Calculated properties

When OH⁻/N(CH3)4⁺ attack on the Si–N bond of Si(OSiH3)(NH2)2–NHSiH3 (SiON cluster model) in water (associative route in 1 M pre-associated etchant with 3 extra explicit solvent waters) is calculated with r²SCAN-D4/SMD//B3LYP-D4 (remark: this method missed its lab check), the G_rel of the product complex (25 °C, reference: infinitely separated reactants) is -26.1 kJ mol⁻¹. We ran LC-ωPBE-D3(BJ)/SMD//B3LYP-D4 on the aqueous cleavage of the Si-Ge bond of Si(OH)3-GeH3 (a cluster model of SiGe) by OH⁻ with N(CH3)4⁺ (3 further explicit waters, etchant at 1 mol/L, its parts already together, associative path) (remark: this method missed its lab check) and found that its G_rel of the product complex (25 °C, reference: infinitely separated reactants) is -105.9 kJ mol⁻¹. We ran ωB97M-V/C-PCM//B3LYP-D4 on hydrolytic Si–N scission mediated by aqueous NH3 in a Si(NH2)F2-N(SiH3)2 cluster representing silicon nitride (1 M etchant, 3 more waters treated explicitly, associative channel) (remark: this method missed its lab check) and found that its G_rel of the product complex (25 °C, reference: infinitely separated reactants) is -39.0 kJ mol⁻¹. When the splitting of the silicon–hydrogen bond of SiH(GeH3)(OH)–H (a cluster mimicking SiGe) by the OH⁻ anion in water (1 M etchant, 3 more waters treated explicitly, associative channel) is calculated with ωB97M-V/C-PCM//B3LYP-D4 (remark: this method missed its lab check), the G_rel of the product complex (25 °C, reference: infinitely separated reactants) is -91.5 kJ mol⁻¹. When the aqueous oxidation of the Si-H bond of Si(CH3)3-H (a cluster model of hydrogen-rich SiC or SiCO) by HO2⁻ (3 further explicit waters, etchant at 1 mol/L, multistep oxidation) is calculated with DLPNO-CCSD(T)/CBS//B3LYP-D4 plus ωB97M-V/SMD solvation (remark: this method missed its lab check), the G_rel of the product complex (25 °C, reference: infinitely separated reactants) is -437.7 kJ mol⁻¹. When the SiON wet-etch step in which H3PO4 and H3O⁺ jointly cleave the Si-N bond of the model cluster Si(OSiH3)2(NH2)-NHSiH3 in water (associative route in 1 M pre-associated etchant with 3 extra explicit solvent waters) is calculated with LC-ωPBE-D3(BJ)/SMD//B3LYP-D4 (remark: this method missed its lab check), the G_rel of the product complex (25 °C, reference: infinitely separated reactants) is -59.9 kJ mol⁻¹. We ran ωB97M-V/C-PCM//B3LYP-D4 on Si–N bond scission in SiF3-NHCH3, a molecular model of SiCN, via acidic hydrolysis with H3O⁺ in water (1 M etchant, 3 more waters treated explicitly, associative channel) (remark: this method missed its lab check; probably too high, as the hydronium must stay beside the bond) and found that its G_rel of the product complex (25 °C, reference: infinitely separated reactants) is -67.2 kJ mol⁻¹. When the aqueous cleavage of the Ti-N bond of Ti(OOH)(OH)2-NHTi(OH)3 (a cluster model of titanium nitride in peroxide) by H2O2 (keeping its O-O bond) (3 further explicit waters, etchant at 1 mol/L, a path on which the metal first binds the new group) is calculated with PBE0-D3(BJ)/SMD//B3LYP-D4 (remark: this method missed its lab check; includes the metal's uptake of water; the metal may hold too few waters; forms with a further bridge, which can be much lower, were left out), the G_rel of the product complex (25 °C, reference: infinitely separated reactants) is -91.3 kJ mol⁻¹.